DFT results

TaPt2 (space group Cmcm) / r²SCAN / modulus of rigidity (G): 85 GPa / elastic modulus (E): 231 GPa
triclinic CsK3Sn2Cl8 (space group P1) / r²SCAN / modulus of rigidity (G): 5 GPa / elastic modulus (E): 14 GPa
tetragonal LiIn4Al3As6Te2 (space group P-4m2) / r2SCAN+rVV10 / modulus of rigidity (G): 25 GPa / elastic modulus (E): 65 GPa
monoclinic Cu7GaAl6O14 (space group C2/m) / r²SCAN / modulus of rigidity (G): 85 GPa / elastic modulus (E): 221 GPa